Simulation summary

Ag2MgSnTe4 (I-4) | r2SCAN+rVV10 shifted to the HSE06 gap | refractive index at 589 nm (across c) 2.97 | refractive index at 589 nm (along c) 2.85
CaBr2·6H2O (P321) | r2SCAN+rVV10 shifted to the HSE06 gap | refractive index at 589 nm (across c) 1.65 | refractive index at 589 nm (along c) 1.60
Bi2FeGaO6 (Cm) | r2SCAN+U shifted to the HSE06 gap | refractive index at 589 nm (at 29° from a) 2.29 | refractive index at 589 nm (along b) 2.43 | refractive index at 589 nm (at 33° from c) 2.43
La2AuAlSe5 (Cmc21) | r2SCAN+rVV10 shifted to the HSE06 gap | refractive index at 589 nm (along a) 3.44 | refractive index at 589 nm (along b) 3.28 | refractive index at 589 nm (along c) 3.35
Fe2OF3 (Amm2) | r2SCAN+U shifted to the HSE06 gap | refractive index at 589 nm (along a) 2.02 | refractive index at 589 nm (along b) 1.75 | refractive index at 589 nm (along c) 1.87
BaY2Si3O10 (P21/m) | r2SCAN shifted to the HSE06 gap | refractive index at 589 nm (along b) 1.72 | refractive index at 589 nm (at 44° from c) 1.73 | refractive index at 589 nm (at 27° from a) 1.74
PSF3 (P21/c) | r2SCAN+rVV10 shifted to the HSE06 gap | refractive index at 589 nm (at 22° from c) 1.51 | refractive index at 589 nm (at 56° from a) 1.57 | refractive index at 589 nm (along b) 1.71
La7Br12Cl (R-3) | r2SCAN+rVV10 shifted to the HSE06 gap | refractive index at 589 nm (across c) 1.46 | refractive index at 589 nm (along c) 0.70